Simulation summary

We ran DFT (r2SCAN) on the Tb-Al compound Tb$_{3}$Al (No. 221) and found that its plasma frequency is 3.74 eV, its root-mean-square Fermi velocity is 3.86 ×10⁵ m/s, its product of resistivity and mean free path is 14.1 ×10⁻¹⁶ Ω m² and its spin polarization of the current is 0.0 %.
We ran DFT (r2SCAN) on Ag$_{2}$LaO$_{6}$Te (No. 14) and found that its plasma frequency is 0.84 eV, its root-mean-square Fermi velocity is 1.38 ×10⁵ m/s, its product of resistivity and mean free path is 101 ×10⁻¹⁶ Ω m², its smallest principal plasma frequency is 0.40 eV, its largest principal plasma frequency is 1.08 eV and its ρλ product along the best axis is 61.7 ×10⁻¹⁶ Ω m².